DFT results

ωB97M-V//ωB97X-D3(BJ) run on gas-phase dissociation LaH(OiPr)2⁻ → LaH(OiPr) + OiPr⁻ (remark: not checked against measurements) finished: reaction energy for dissociation at 0 K = 3.65 eV
ωB97M-V//ωB97X-D3(BJ) run on gas-phase dissociation Pt(MeCp)HMe2⁻ (rearranged) → Pt(MeCp)Me2 + H⁻ (remark: not checked against measurements) finished: reaction energy for dissociation at 0 K = 2.19 eV
ωB97M-V//ωB97X-D3(BJ) run on gas-phase dissociation Mg(tBu)2⁻ → Mg(tBu) + tBu⁻ (remark: not checked against measurements) finished: reaction energy for dissociation at 0 K = 2.43 eV
ωB97M-V//ωB97X-D3(BJ) run on gas-phase channel SiCl3(NiPr2)⁺ → SiCl3 + NiPr2⁺ (rearranged structure) (remark: not checked against measurements) finished: reaction energy for dissociation at 0 K = 0.55 eV
ωB97M-V//ωB97X-D3(BJ) run on gas-phase dissociation Zr(NCO)(NMe2)3⁺ → Zr(NCO)(NMe2)2 + NMe2⁺ (rearranged) (remark: not checked against measurements) finished: reaction energy for dissociation at 0 K = 2.26 eV
ωB97M-V//ωB97X-D3(BJ) run on the gas-phase dissociation NbF4(NHtBu)⁻ → NbF4 + NHtBu⁻ (remark: not checked against measurements) finished: reaction energy for dissociation at 0 K = 4.29 eV
ωB97M-V//ωB97X-D3(BJ) run on gas-phase dissociation Pt(CO)3(NMe3)⁺ → Pt(CO)2(NMe3)⁺ + CO (remark: not checked against measurements; far from the other functionals) finished: reaction energy for dissociation at 0 K = 0.51 eV
ωB97M-V//ωB97X-D3(BJ) run on the gas-phase dissociation Ru(NH2)(hfac)(CO)2⁻ → Ru(NH2)(hfac)(CO)⁻ + CO, hfac: hexafluoroacetylacetonato (remark: not checked against measurements) finished: reaction energy for dissociation at 0 K = 1.05 eV
ωB97M-V//ωB97X-D3(BJ) run on gas-phase dissociation Cu(nacnac)(PF3)⁻ → Cu(PF3)⁻ + nacnac, nacnac: N,N'-dimethyl-2,4-pentanediiminato (remark: not checked against measurements) finished: reaction energy for dissociation at 0 K = 3.18 eV
ωB97M-V//ωB97X-D3(BJ) run on gas-phase dissociation HfCl2(NMe2)2⁺ → HfCl2(NMe2) + NMe2⁺ (rearranged) (remark: not checked against measurements) finished: reaction energy for dissociation at 0 K = 2.01 eV
ωB97M-V//ωB97X-D3(BJ) run on gas-phase dissociation Pd(OH)(dmap)⁻ → Pd(OH)⁻ + dmap, dmap: 1-dimethylamino-2-propoxo (remark: not checked against measurements) finished: reaction energy for dissociation at 0 K = 3.35 eV
ωB97M-V//ωB97X-D3(BJ) run on gas-phase dissociation P(SMe)3⁻ → P(SMe)2 + SMe⁻ (remark: not checked against measurements) finished: reaction energy for dissociation at 0 K = 0.94 eV
ωB97M-V//ωB97X-D3(BJ) run on gas-phase dissociation of rearranged Co(SiH3)(CO)⁺ into Co(CO)⁺ + SiH3 (remark: not checked against measurements; spin-contaminated) finished: reaction energy for dissociation at 0 K = 1.90 eV
ωB97M-V//ωB97X-D3(BJ) run on gas-phase dissociation Co(NH2)(cod)⁻ → Co(cod) + NH2⁻, cod: 1,5-cyclooctadiene (remark: not checked against measurements; spin-contaminated) finished: reaction energy for dissociation at 0 K = 3.06 eV
ωB97M-V//ωB97X-D3(BJ) run on gas-phase dissociation Cu(Me-amd)2⁻ (rearranged) → Cu(Me-amd)⁻ (rearranged) + Me-amd, Me-amd: N,N'-dimethylacetamidinato (remark: not checked against measurements; the double hybrid and the other functionals disagree) finished: reaction energy for dissociation at 0 K = 3.88 eV
ωB97M-V//ωB97X-D3(BJ) run on gas-phase dissociation SiF3(iPr-amd)⁻ → SiF3 + iPr-amd⁻, iPr-amd: N,N'-diisopropylacetamidinato (remark: not checked against measurements; the ion is at best metastable; a dipole-bound anion wouldn't show in this basis) finished: reaction energy for dissociation at 0 K = 2.91 eV